We ran evGW@r2SCAN on C13H11Br2N2Sb [Cm] (+1.6% (001) biaxial strain) and found that its theoretical band gap is 4.90 eV. When Ta2MoGa2 [P4/mbm] is calculated with PET-OMAD-S (machine-learned potential), the bulk modulus B is 196 GPa.